Ru$_3$IrO$_8$ (C2/m), neutral O vacancy defect (site 3 of 3), simulation box of 24 atoms by DFT-PBE => average DOS within approximately ±0.4 eV of the Fermi level 0.594 states/eV per atom
Ta6CN2 (P312) by DFT (LDA) => average DOS within approximately ±0.4 eV of the Fermi level 0.302 states/eV per atom, Ta$_2$N–Ta$_2$C mixing energy (P$\bar{3}$1m endmembers as reference) -28.51 meV atom⁻¹
GeSi$_2$C$_2$Sn (P3m1), substitutional Bi impurity at the Sn site (site 2 of 2), 16.7% Bi substitution by DFT-r2SCAN => average DOS within approximately ±0.4 eV of the Fermi level 0.107 states/eV per atom
In$_4$NSb$_3$ (P$\bar{4}$m2) by SCAN => average DOS within approximately ±0.4 eV of the Fermi level 0.170 states/eV per atom
NbPt$_2$Si$_3$ (Pmc2$_1$), substitutional As impurity at the Si site (next to 1 Nb, 5 Pt and 2 Si), 1/12 substitution by DFT-PBE => average DOS within approximately ±0.4 eV of the Fermi level 0.284 states/eV per atom
ZnAl$_2$ (P$\bar{3}$m1) by DFT (LDA) => average DOS within approximately ±0.4 eV of the Fermi level 0.378 states/eV per atom
ordered Ge$_{0.5}$Si$_{4.5}$C (Cm) by DFT-PBEsol (remark: doubtful: it relaxed to a cell whose proportions differ from the given one's by over 8%) => average DOS within approximately ±0.4 eV of the Fermi level 0.137 states/eV per atom
MnAl$_{12}$ (Im$\bar{3}$), substitutional Si impurity at the Al site, 1/24 substitution by DFT-PBEsol => average DOS within approximately ±0.4 eV of the Fermi level 0.305 states/eV per atom
Ti$_3$SeS$_2$ (P$\bar{6}$m2), substitutional vanadium impurity at the Ti site (next to 3 S and 3 Se), 16.7% V substitution by GFN1-xTB (tight binding) => average DOS within approximately ±0.4 eV of the Fermi level 2.709 states/eV per atom
PtCuAl$_3$ (P3m1), substitutional Co impurity at the Cu site, 1/6 substitution by DFT-r2SCAN => average DOS within approximately ±0.4 eV of the Fermi level 0.189 states/eV per atom
La$_2$RuMnSi$_2$ (P$\bar{4}$m2) by DFT-PBEsol => average DOS within approximately ±0.4 eV of the Fermi level 0.733 states/eV per atom, spin polarization near the Fermi level -37.27 %, maximum spin magnetic moment on a single atom 2.836 μ_B
Si$_7$C (P$\bar{4}$3m) by DFT-PBE => average DOS within approximately ±0.4 eV of the Fermi level 0.075 states/eV per atom
NaTl-type LiGa, neutral Ga antisite on the Li site, simulation box of 32 atoms by rev-vdW-DF2 => average DOS within approximately ±0.4 eV of the Fermi level 0.196 states/eV per atom
RhPt (R$\bar{3}$m), neutral Rh antisite on the Pt site, simulation box of 32 atoms by WC => average DOS within approximately ±0.4 eV of the Fermi level 1.546 states/eV per atom
CoNiSi4 (Pmmn) by DFT-PBEsol => average DOS within approximately ±0.4 eV of the Fermi level 0.189 states/eV per atom
CdMg$_4$SeTe$_4$ (R$\bar{3}$m), substitutional Sb impurity at the Mg site (next to 6 Te), 6.25% Sb substitution by DFT-r2SCAN => average DOS within approximately ±0.4 eV of the Fermi level 0.094 states/eV per atom
Sc2PBr3 (P4/mmm) by DFT-r2SCAN => average DOS within approximately ±0.4 eV of the Fermi level 0.274 states/eV per atom
Hf$_7$TiC$_4$N$_4$ (Pmm2), substitutional Zr impurity at the Hf site (site 5 of 5), 1/14 substitution by DFT-PBE => average DOS within approximately ±0.4 eV of the Fermi level 0.197 states/eV per atom
Si$_4$CGe$_3$ (Cm), neutral Cu interstitial defect, simulation box of 32 atoms by DFT (LDA) (remark: doubtful: it relaxed to a cell whose proportions differ from the given one's by over 8%) => average DOS within approximately ±0.4 eV of the Fermi level 0.130 states/eV per atom
Ti$_3$Ta$_2$Ru$_5$ (P2/m) by AM05+SOC => average DOS within approximately ±0.4 eV of the Fermi level 0.940 states/eV per atom
TiIrO$_4$ (Cmmm), neutral Ir vacancy defect, simulation box of 24 atoms by DFT-PBE => average DOS within approximately ±0.4 eV of the Fermi level 0.526 states/eV per atom
MgHf2N3I (P4/mmm), Cu substituting for Mg, 1 in 4 by DFT-PBEsol (remark: doubtful) => average DOS within approximately ±0.4 eV of the Fermi level 0.192 states/eV per atom
titanium nitride (TiN) (Immm), +1% biaxial strain in the (110) plane by DFT-PBEsol => average DOS within approximately ±0.4 eV of the Fermi level 0.416 states/eV per atom
SnSi$_3$CGe$_3$ (Pmm2), neutral Si antisite on the Sn site, simulation box of 32 atoms by DFT (LDA) => average DOS within approximately ±0.4 eV of the Fermi level 0.138 states/eV per atom